Simulation summary

TiSi [Pnma], Mo on Ti's site by optB86b-vdW on r²SCAN geometries (remark: not checked against measurements) → heat of solution of molybdenum (references: bulk Mo and bulk Ti) 1.06 eV
Ta2Si [I4/mcm], free-standing 0.29 nm thick (110) film, 3 atomic layers, both faces Ta-terminated and cut 0.75 Å above the next Si layer by PBEsol on rescaled r²SCAN geometries (remark: the relaxation wasn't fully converged; functionals differ widely on its moments) → DOS at E_F 1.22 states/(eV atom)
clean β-Ga2O3(010) slab, surface Ga atom (bonded to 3 O, and to I of the adsorbate; 0.2 Å above the adsorbate-free surface's top heavy atom) beside reacted SiH2I2 (split into SiH2 (on O) and 2 × I (on Ga)), coverage 0.73 per nm² by HSE06 ΔSCF on r²SCAN+rVV10 geometries (remark: its lab check passed, but had no case like this; the surface is metastable, as it has a lower form; its calibration, in a metal, may not carry over; other products may be lower) → E_B(Ga 2p3/2) (adsorbate-free surface E_vac = 0, calibrated to one experimental line) 1122.93 eV
In-Ga-Zn oxide (amorphous, 2:3:1 metal atomic ratio), O atom (bonded to 1 In and 2 Ga at 1.83 to 2.13 Å) (the lower in coupling of 2 such), defect-free, quenched sample 7 by HSE06 on r²SCAN geometries (remark: such values missed their lab check; a learned potential made the glass) → ¹⁷O C_Q 4.77 MHz